First-principles data

the aqueous reaction SiF(SiH3)3 + S(O)2(OH)(OOH) → SiF(SiH3)2(OSiH3) + H2SO4, undissociated molecules at 1 mol/L in pure water, no explicit solvent by ωB97M-V/C-PCM//B3LYP-D4 (remark: checked against only a few measurements) → ΔG_rxn at 25 °C -541.2 kJ/mol
the aqueous reaction CH3C(O)OOH + SiF3(SiH(SiH3)2) → CH3COOH + SiF3(OSiH(SiH3)2), undissociated molecules at 1 mol/L in pure water, no explicit solvent by ωB97M-V/C-PCM//B3LYP-D4 (remark: checked against only a few measurements) → ΔG_rxn at 25 °C -514.0 kJ/mol
transformation of SnF₃(OSi(OH)₃) into SnF₃(OOH) and Si(OH)₄ by reaction with H₂O₂ under aqueous conditions, non-ionized species at 1 mol·L⁻¹ in pure water, solvent not modeled explicitly by ωB97M-V/SMD//B3LYP-D4 (remark: checked against only a few measurements) → ΔG_rxn at 25 °C 21.3 kJ/mol, reaction electronic energy 30.1 kJ/mol